First-principles data

| Formula | Space group | System | Theory | Average volume per atom [Å3/atom] |
|---|---|---|---|---|
| Ru2Ni | P4/nmm | -2% biaxial strain in the (100) plane | PBEsol | 12.1 |